{"formula": "Co6NiPd", "sg": "Pmm2, No. 25", "xc": "RPA@PBEsol", "remark": "doubtful: it includes the strain energy of another functional's geometry", "Co3Ni–Co3Pd mixing energy (P-6m2 endmembers as reference) [meV/atom]": -11.71}
{"formula": "Co12NiPd3", "sg": "P-6m2, No. 187", "xc": "DFT (r2SCAN)", "remark": "doubtful: it includes the strain energy of another functional's geometry", "Co3Ni–Co3Pd mixing energy (P-6m2 endmembers as reference) [meV/atom]": 3.406}